Simulation summary

When the reaction Ta-N-H* + BCl3 → Ta-N-BCl2* + HCl (next cycle's ligand exchange; following N-H* + TaCl5 → N-TaCl4* + HCl and then N-TaCl4* + NH3 → N-TaCl3(NH2)* + HCl and then N-TaCl3(NH2)* + NH3 → N-TaCl2(NH2)2* + HCl and then N-TaCl2(NH2)2* + NH3 → N-TaCl(NH2)3* + HCl and then N-TaCl(NH2)3* + NH3 → N-Ta(NH2)4* + HCl; the grafted Ta is bonded to one NH of the surface) on β-Si3N4(0001) with 6.0 NH2 and 6.0 NH per nm² (1.50 nm² cell) is calculated with r2SCAN+rVV10 (remark: this method missed its lab check on barriers), the activation barrier (from the adsorbed state) is 0.94 eV, the transition-state energy (relative to the separated reactants) is -1.20 eV, the reverse barrier (from an intermediate) is 0.81 eV and the overall barrier (largest rise from any state to a later one, desorption included) is 1.53 eV.
We ran rev-vdW-DF2//r2SCAN+rVV10 on the etch step CH2F2(g) → CH2F (on 1 S) + F (on 1 Zn) (CH2F2 breaking its C-F bond) on adsorbate-free zinc-blende ZnS(110) surface (1.22 nm² cell) (remark: not checked against measurements) and found that its activation barrier (from the adsorbed state) is 1.24 eV, its transition-state energy (relative to the separated reactants) is 0.94 eV, its reverse barrier is 0.86 eV and its overall barrier (largest rise from any state to a later one) is 1.24 eV.
When the reaction SiCl4(g) → SiCl3* + Cl* (dissociative adsorption) at the two atoms of one dimer (bare Ge and bare Ge) on 2×1-reconstructed Ge(001), otherwise Cl-terminated (2.56 nm² cell) is calculated with HSE06-D3(BJ)//r2SCAN+rVV10 (remark: r2SCAN+rVV10 missed its lab check on barriers), the activation barrier (from the adsorbed state) is 0.88 eV, the transition-state energy (relative to the separated reactants) is 0.12 eV, the reverse barrier is 1.64 eV and the overall barrier (largest rise from any state to a later one) is 0.88 eV.
When the reaction H2Se(g) → SeH* + H* (dissociative adsorption) at the two atoms of one dimer (bare As and bare As) on clean GaAs(001)-c(4×4)β surface (the dimer is the middle one of its block, 1.28 nm² cell) is calculated with RPBE//r2SCAN+rVV10 (remark: r2SCAN+rVV10 missed its lab check on barriers), the activation barrier (from the adsorbed state) is 1.10 eV, the transition-state energy (relative to the separated reactants) is 1.19 eV, the reverse barrier is 0.20 eV and the overall barrier (largest rise from any state to a later one) is 1.19 eV.
When the etch step (*O)SiF3 + HF(g) → *OH + SiF4(g) (HF breaking the last Si-O back bond; once the site has reacted with 2 HF) on low quartz SiO₂(101̄0) with 7.6 vicinal silanols per square nanometre (1.31 nm² cell) is calculated with HSE06-D3(BJ)//r2SCAN+rVV10 (remark: r2SCAN+rVV10 missed its lab check on barriers), the activation barrier (from the adsorbed state) is 1.34 eV, the transition-state energy (relative to the separated reactants) is 0.78 eV and the reverse barrier (from the adsorbed products) is 1.25 eV.
When the reaction Si-O + NH3 → Si-NH2 + H-O of one molecule with one Si-O bond in non-crystalline HfSiO₄ (at one 1.62 Å bond picked as typical, with the attacked Si bonded to 4 O, and the leaving O to 2 Si at an angle of 138° to the bond) is calculated with r2SCAN+rVV10 (remark: barely checked against measurements; a learned potential made the glass; other bonds change too; probably about 0.2 eV too low, to judge by coupled cluster on molecules; the search is unsure in glasses with a metal; includes the molecule's move from another atom, where it may react more easily), the activation barrier (from the molecule's lowest state beside the bond) is 2.39 eV.
When the reaction H(g) + F* → HF(g) (abstraction by a radical) at a surface Si atom on 4H-SiC(112̄0), otherwise H-terminated (a neighbouring C bears H, 1.07 nm² cell) is calculated with ωB97M-V//r2SCAN+rVV10 (remark: r2SCAN+rVV10 missed its lab check on barriers; a barrierless path may exist; a lower path may exist), the activation barrier (from the adsorbed state) is 1.81 eV, the transition-state energy (relative to the separated reactants) is 1.85 eV, the reverse barrier (from the adsorbed products) is 1.21 eV and the overall barrier (largest rise from any state to a later one, desorption included) is 1.85 eV.
We ran rev-vdW-DF2//r2SCAN+rVV10 on the reaction Si-H* + Ni(iPr-amd)2 → Si-Ni(iPr-amd)* + HiPr-amd (ligand exchange on a hydrogen-ended surface; iPr-amd = N,N'-diisopropylacetamidinato) on Si(100) (2×1) surface with two H per dimer, one on each dimer atom (1.18 nm² cell) (remark: not checked against measurements; a lower path may exist; a spin crossing wasn't calculated; crowded by its periodic images) and found that its activation barrier (from the adsorbed state) is 1.30 eV, its transition-state energy (relative to the separated reactants) is -0.32 eV and its reverse barrier (from the adsorbed products) is 1.00 eV.
We ran HSE06-D3(BJ)//r2SCAN+rVV10 with a ωB97M-V cluster correction on the etch step (*Ge)(*Si)GeCl2 + HCl(g) → (*Ge)GeCl3 + *SiH (HCl breaking the Ge-Si back bond; once the site has reacted with 1 HCl) on (2×1)-reconstructed Si₀.₅Ge₀.₅(100) surface with each dimer atom terminated by one chlorine atom (at the Ge that starts bonded to Cl at 2.17, Cl at 2.18, Si at 2.41 and Ge at 2.45 Å, whose 2.41 Å bond breaks, 1.22 nm² cell) (remark: r2SCAN+rVV10 missed its lab check on barriers; a lower path may exist; includes the strain of a crowded layer; one random arrangement of the alloy) and found that its activation barrier (from the adsorbed state) is 2.26 eV, its transition-state energy (relative to the separated reactants) is 2.08 eV, its reverse barrier is 2.43 eV and its overall barrier (largest rise from any state to a later one) is 2.26 eV.
We ran rev-vdW-DF2//r2SCAN+rVV10 on the reaction AlMe3 → AlMe2* + Me* (dissociative adsorption) on clean ZnO(101̄0) (wurtzite) (1.34 nm² cell) (remark: r2SCAN+rVV10 missed its lab check on barriers) and found that its activation barrier (from the adsorbed state) is 1.23 eV, its transition-state energy (relative to the separated reactants) is -0.92 eV, its reverse barrier is 0.04 eV and its overall barrier (largest rise from any state to a later one) is 1.23 eV.
When the etch step PF3(g) → F (on 1 Al) + PF2 (on 1 O) (PF3 breaking its P-F bond) on clean amorphous Al₂O₃ surface (1.11 nm² cell) is calculated with rev-vdW-DF2//r2SCAN+rVV10 (remark: not checked against measurements; one patch of a glass that a learned potential made), the activation barrier (from the adsorbed state) is 0.06 eV, the transition-state energy (relative to the separated reactants) is -0.64 eV and the reverse barrier is 1.39 eV.
When the reaction PH2C(CH3)3(g) → PHC(CH3)3* + H* (dissociative adsorption; PHC(CH3)3 goes to the In atom and H to the As atom) at two bonded surface atoms (bare In and bare As) on adsorbate-free InAs(110) (1.57 nm² cell) is calculated with HSE06-D3(BJ)//r2SCAN+rVV10 (remark: r2SCAN+rVV10 missed its lab check on barriers), the activation barrier (from the adsorbed state) is 1.56 eV, the transition-state energy (relative to the separated reactants) is 0.26 eV and the reverse barrier is 1.01 eV.
When the ligand transfer O* + NbCl5 → O-NbCl4* + Cl*, which hands Cl to a top Ga atom (originally bonded to 3 O) on bare β-Ga2O3(010) (1.37 nm² cell) is calculated with RPBE//r2SCAN+rVV10 (remark: not checked against measurements; a barrierless path may exist; a higher saddle may lie on the way; the surface is metastable, as it has a lower form), the activation barrier (from the adsorbed state) is 0.06 eV and the transition-state energy (relative to the separated reactants) is -1.34 eV.